Calculated properties

With r2SCAN+rVV10, we obtain for BaAg2SnAs (I4mm, No. 107) a bare plasma frequency ωpl of 3.99 eV, a root-mean-square Fermi velocity of 7.67 ×10⁵ m/s, a bulk resistivity × electron mean free path of 24.3 ×10⁻¹⁶ Ω m², a smallest intraband plasma frequency of 3.46 eV, a plasma frequency along the direction where it is highest of 4.24 eV and a product of resistivity and electron mean free path along the most favourable axis of 22.5 ×10⁻¹⁶ Ω m².
Calculations on Cs3NaMn2Cl9 (P-3m1, No. 164) with r2SCAN+U+rVV10 yield a bare plasma frequency ωpl of 0.81 eV, a root-mean-square Fermi velocity of 2.18 ×10⁵ m/s, a bulk resistivity × electron mean free path of 171 ×10⁻¹⁶ Ω m², a smallest intraband plasma frequency of 0.49 eV, a plasma frequency along the direction where it is highest of 0.92 eV and a product of resistivity and electron mean free path along the most favourable axis of 133 ×10⁻¹⁶ Ω m².
Calculations on LaNi5P2 (Immm, No. 71) with r²SCAN yield a bare plasma frequency ωpl of 2.86 eV, a root-mean-square Fermi velocity of 2.48 ×10⁵ m/s, a bulk resistivity × electron mean free path of 16.6 ×10⁻¹⁶ Ω m², a smallest intraband plasma frequency of 2.51 eV, a plasma frequency along the direction where it is highest of 3.19 eV and a product of resistivity and electron mean free path along the most favourable axis of 13.8 ×10⁻¹⁶ Ω m².
Calculations on Sr4RhBi (C2/c, No. 15) with r²SCAN yield a bare plasma frequency ωpl of 1.74 eV, a root-mean-square Fermi velocity of 3.41 ×10⁵ m/s, a bulk resistivity × electron mean free path of 59.9 ×10⁻¹⁶ Ω m², a smallest intraband plasma frequency of 1.30 eV, a plasma frequency along the direction where it is highest of 2.13 eV and a product of resistivity and electron mean free path along the most favourable axis of 42.7 ×10⁻¹⁶ Ω m².
Calculations on BaCaRh2Si2 (P4mm, No. 99) with r2SCAN+rVV10 yield a bare plasma frequency ωpl of 2.90 eV, a root-mean-square Fermi velocity of 4.08 ×10⁵ m/s, a bulk resistivity × electron mean free path of 25.5 ×10⁻¹⁶ Ω m², a smallest intraband plasma frequency of 2.86 eV, a plasma frequency along the direction where it is highest of 2.92 eV and a product of resistivity and electron mean free path along the most favourable axis of 24.8 ×10⁻¹⁶ Ω m².
Calculations on Cu6Zn6Sn (Immm) with r²SCAN yield a bare plasma frequency ωpl of 5.17 eV, a root-mean-square Fermi velocity of 8.01 ×10⁵ m/s, a bulk resistivity × electron mean free path of 15.7 ×10⁻¹⁶ Ω m², a smallest intraband plasma frequency of 4.94 eV, a plasma frequency along the direction where it is highest of 5.30 eV and a product of resistivity and electron mean free path along the most favourable axis of 15.1 ×10⁻¹⁶ Ω m².
Calculations on Y4AgZn3 (R-3m, No. 166) with r²SCAN yield a bare plasma frequency ωpl of 3.46 eV, a root-mean-square Fermi velocity of 3.80 ×10⁵ m/s, a bulk resistivity × electron mean free path of 16.8 ×10⁻¹⁶ Ω m², a smallest intraband plasma frequency of 3.35 eV, a plasma frequency along the direction where it is highest of 3.51 eV and a product of resistivity and electron mean free path along the most favourable axis of 16.1 ×10⁻¹⁶ Ω m².
With r²SCAN, we obtain for AcGa (Cmcm, No. 63) a bare plasma frequency ωpl of 2.40 eV, a root-mean-square Fermi velocity of 3.56 ×10⁵ m/s, a bulk resistivity × electron mean free path of 35.5 ×10⁻¹⁶ Ω m², a smallest intraband plasma frequency of 2.22 eV, a plasma frequency along the direction where it is highest of 2.66 eV and a product of resistivity and electron mean free path along the most favourable axis of 27.4 ×10⁻¹⁶ Ω m².
Calculations on TaVMo (P4/nmm, No. 129) with r²SCAN yield a bare plasma frequency ωpl of 6.17 eV, a root-mean-square Fermi velocity of 4.72 ×10⁵ m/s, a bulk resistivity × electron mean free path of 6.77 ×10⁻¹⁶ Ω m², a smallest intraband plasma frequency of 4.42 eV, a plasma frequency along the direction where it is highest of 6.87 eV and a product of resistivity and electron mean free path along the most favourable axis of 5.40 ×10⁻¹⁶ Ω m².
With r²SCAN, we obtain for LaCuAs2 (I4/mmm, No. 139) a bare plasma frequency ωpl of 4.83 eV, a root-mean-square Fermi velocity of 9.61 ×10⁵ m/s, a bulk resistivity × electron mean free path of 22.5 ×10⁻¹⁶ Ω m², a smallest intraband plasma frequency of 0.89 eV, a plasma frequency along the direction where it is highest of 5.89 eV and a product of resistivity and electron mean free path along the most favourable axis of 15.2 ×10⁻¹⁶ Ω m².
With r²SCAN, we obtain for V4MnFe (C2/m) a bare plasma frequency ωpl of 4.05 eV, a root-mean-square Fermi velocity of 3.74 ×10⁵ m/s, a bulk resistivity × electron mean free path of 11.8 ×10⁻¹⁶ Ω m², a smallest intraband plasma frequency of 3.03 eV, a plasma frequency along the direction where it is highest of 4.50 eV and a product of resistivity and electron mean free path along the most favourable axis of 9.49 ×10⁻¹⁶ Ω m².
Calculations on ScZrCoIr (F-43m, No. 216) with r²SCAN yield a bare plasma frequency ωpl of 3.57 eV, a root-mean-square Fermi velocity of 5.05 ×10⁵ m/s, a bulk resistivity × electron mean free path of 19.9 ×10⁻¹⁶ Ω m² and a current spin polarization of 84 %.
With r2SCAN+rVV10, we obtain for Ba6PtN (P-31m, No. 162) a bare plasma frequency ωpl of 1.63 eV, a root-mean-square Fermi velocity of 3.11 ×10⁵ m/s, a bulk resistivity × electron mean free path of 61.7 ×10⁻¹⁶ Ω m², a smallest intraband plasma frequency of 1.36 eV, a plasma frequency along the direction where it is highest of 2.08 eV and a product of resistivity and electron mean free path along the most favourable axis of 41.2 ×10⁻¹⁶ Ω m².
Calculations on Au5In2 (C2/c, No. 15) with r²SCAN yield a bare plasma frequency ωpl of 6.74 eV, a root-mean-square Fermi velocity of 11.2 ×10⁵ m/s, a bulk resistivity × electron mean free path of 12.6 ×10⁻¹⁶ Ω m², a smallest intraband plasma frequency of 6.42 eV, a plasma frequency along the direction where it is highest of 7.01 eV and a product of resistivity and electron mean free path along the most favourable axis of 11.5 ×10⁻¹⁶ Ω m².
With r²SCAN, we obtain for HfTi4Rh5 (P4/mmm, No. 123) a bare plasma frequency ωpl of 4.24 eV, a root-mean-square Fermi velocity of 3.11 ×10⁵ m/s, a bulk resistivity × electron mean free path of 9.22 ×10⁻¹⁶ Ω m², a smallest intraband plasma frequency of 2.72 eV, a plasma frequency along the direction where it is highest of 4.83 eV and a product of resistivity and electron mean free path along the most favourable axis of 7.22 ×10⁻¹⁶ Ω m².
With r²SCAN, we obtain for ZnMnN (Cm, No. 8) a bare plasma frequency ωpl of 3.23 eV, a root-mean-square Fermi velocity of 3.56 ×10⁵ m/s, a bulk resistivity × electron mean free path of 17.8 ×10⁻¹⁶ Ω m², a smallest intraband plasma frequency of 2.02 eV, a plasma frequency along the direction where it is highest of 3.78 eV and a product of resistivity and electron mean free path along the most favourable axis of 13.4 ×10⁻¹⁶ Ω m².
With r²SCAN, we obtain for Ca4PdGa3 (Pmm2) a bare plasma frequency ωpl of 3.41 eV, a root-mean-square Fermi velocity of 4.65 ×10⁵ m/s, a bulk resistivity × electron mean free path of 21.5 ×10⁻¹⁶ Ω m², a smallest intraband plasma frequency of 1.77 eV, a plasma frequency along the direction where it is highest of 4.55 eV and a product of resistivity and electron mean free path along the most favourable axis of 13.0 ×10⁻¹⁶ Ω m².
Calculations on Ni6GaGe (Fm-3m, No. 225) with r²SCAN yield a bare plasma frequency ωpl of 2.83 eV, a root-mean-square Fermi velocity of 2.27 ×10⁵ m/s, a bulk resistivity × electron mean free path of 17.1 ×10⁻¹⁶ Ω m² and a current spin polarization of 12 %.
Calculations on La6Bi2Te3Se (C2/m, No. 12) with r2SCAN+rVV10 yield a bare plasma frequency ωpl of 2.51 eV, a root-mean-square Fermi velocity of 4.39 ×10⁵ m/s, a bulk resistivity × electron mean free path of 36.3 ×10⁻¹⁶ Ω m², a smallest intraband plasma frequency of 2.28 eV, a plasma frequency along the direction where it is highest of 2.76 eV and a product of resistivity and electron mean free path along the most favourable axis of 30.5 ×10⁻¹⁶ Ω m².
Calculations on KPtS2O9 (P-1) with r²SCAN yield a bare plasma frequency ωpl of 1.65 eV, a root-mean-square Fermi velocity of 2.00 ×10⁵ m/s, a bulk resistivity × electron mean free path of 134 ×10⁻¹⁶ Ω m², a smallest intraband plasma frequency of 0.13 eV, a plasma frequency along the direction where it is highest of 2.84 eV and a product of resistivity and electron mean free path along the most favourable axis of 55.1 ×10⁻¹⁶ Ω m².
Calculations on CuS2F (C2221, No. 20) with r2SCAN+rVV10 yield a bare plasma frequency ωpl of 2.09 eV, a root-mean-square Fermi velocity of 4.71 ×10⁵ m/s, a bulk resistivity × electron mean free path of 54.4 ×10⁻¹⁶ Ω m², a smallest intraband plasma frequency of 1.62 eV, a plasma frequency along the direction where it is highest of 2.52 eV and a product of resistivity and electron mean free path along the most favourable axis of 38.8 ×10⁻¹⁶ Ω m².
Calculations on AuAs2Te (P2/m) with r²SCAN yield a bare plasma frequency ωpl of 8.44 eV, a root-mean-square Fermi velocity of 12.5 ×10⁵ m/s, a bulk resistivity × electron mean free path of 8.92 ×10⁻¹⁶ Ω m², a smallest intraband plasma frequency of 5.77 eV, a plasma frequency along the direction where it is highest of 9.72 eV and a product of resistivity and electron mean free path along the most favourable axis of 6.89 ×10⁻¹⁶ Ω m².
With r²SCAN, we obtain for Sc5ZnIn3 (P63/mcm, No. 193) a bare plasma frequency ωpl of 1.68 eV, a root-mean-square Fermi velocity of 1.78 ×10⁵ m/s, a bulk resistivity × electron mean free path of 34.9 ×10⁻¹⁶ Ω m², a smallest intraband plasma frequency of 1.55 eV, a plasma frequency along the direction where it is highest of 1.92 eV and a product of resistivity and electron mean free path along the most favourable axis of 28.6 ×10⁻¹⁶ Ω m².
Calculations on Ti2Rh (I4/mmm, No. 139) with r²SCAN yield a bare plasma frequency ωpl of 3.98 eV, a root-mean-square Fermi velocity of 4.79 ×10⁵ m/s, a bulk resistivity × electron mean free path of 15.0 ×10⁻¹⁶ Ω m², a smallest intraband plasma frequency of 3.25 eV, a plasma frequency along the direction where it is highest of 4.29 eV and a product of resistivity and electron mean free path along the most favourable axis of 13.0 ×10⁻¹⁶ Ω m².